rhombohedral Pt4Pb7Sb (space group R3)
functional: PET-MAD-S 1.6 (machine-learned potential)
lowest optical phonon frequency at Γ (imaginary shown as negative): 15.85 cm⁻¹

BiPSeTe2 (space group R3m)
functional: PBE+D3(BJ)
lowest optical phonon frequency at Γ (imaginary shown as negative): 47.34 cm⁻¹

ZnSnO3 (space group R3c), +3% biaxial strain in the (0001) plane, other dimensions held
functional: GGA-PBE
lowest optical phonon frequency at Γ (imaginary shown as negative): 80.26 cm⁻¹

half-Heusler LuNiBi, -1.5% (001) biaxial strain
functional: MACE-MPA-0+D3(BJ) (machine-learned potential)
lowest optical phonon frequency at Γ (imaginary shown as negative): 130.8 cm⁻¹